DFT results

| Crystal | Space group | Functional | rms vibrational amplitude of potassium along a single axis at T = 298 K [Å] | rms vibrational amplitude of manganese along a single axis at T = 298 K [Å] | rms vibrational amplitude of oxygen along a single axis at T = 298 K [Å] |
|---|---|---|---|---|---|
| orthorhombic MnK₂O₄ | Pnma | r2SCAN+U | 0.145 | 0.110 | 0.168 |